Calculated properties

According to rev-vdW-DF2, SiH3SiHSiH3 adsorbed on Co/Si-terminated CoSi(100) precovered with 1.9 (EtCp) per nm² (1.56 nm² cell) has a smallest bond length between Si of the adsorbate and Co of the surface of 2.28 Å, a shortest Si-Si bond length at the adsorbate/surface interface of 2.72 Å, a smallest bond length between H of the adsorbate and Co of the surface of 1.53 Å, a length of the longest Si-H bond within the adsorbed species of 1.87 Å and a largest Si-Si bond length inside the adsorbate of 2.42 Å.